Computed values

When ThBaBr6 (space group No. 51) is calculated with HSE, the theoretical E_gap is 4.00 eV.
We ran r2SCAN+rVV10 on CaHfBr6 (space group R-3) and found that its crystallographic density D_x is 4.72 g/cm³, its energy above the lowest-energy combination of other phases is 21 meV per atom and its E_coh per atom is 4.05 eV atom⁻¹.
We ran r²SCAN on Sn2Li5Na (space group No. 160) and found that its net magnetization is 0.00 μB/atom.
We ran r2SCAN, from the optical spectrum on ThSbN (space group No. 139) (wavelength: 1064, thickness: 10) and found that its ω_p,intra is 5.27 eV.